Calculated properties

With DFT-r2SCAN, we obtain for an O atom (bonded to 3 Ga; 3.86 Å from the defect) at interstitial H (charge -1; as a hydroxyl; nearest metals Ga at 2.4 Å, Ga at 2.5 Å, Ga at 2.8 Å, Ga at 3.0 Å and Ga at 3.0 Å) in am-Ga2O3 (remark: not checked against measurements; a learned potential made the glass; metals trap two of the electrons; includes a lasting rearrangement of the glass; without the cell's charged background, about 0.2 eV higher per unit of positive charge; with the core hole its sign may differ) an initial-state O 1s core-level shift (CLS) from the mean O binding energy in the defect-free film of 0.28 eV and a defect-induced initial-state shift in the O 1s binding energy of the same atom of -0.07 eV.